DFT results

Formula, Symmetry, System, Functional, Remark, Result
Ti₅CrMn₆, Immm, [010] axis strained uniaxially by -1.5%, r2SCAN, -, maximum distance from Ti to its first-shell neighbors 2.946 Å; avg. transverse strain εT 0.358 %
C₃H₅N₉, P-1, -1% (001) biaxial strain, HISS, -, electron band mass 1.95 m0
YSi₃, Pm-3m, -, GAM, -, heat of formation -0.4 eV atom⁻¹
YHfN₂, R-3m, -, HSE06, doubtful: it includes the strain energy of another functional's geometry, heat of formation -1.9 eV atom⁻¹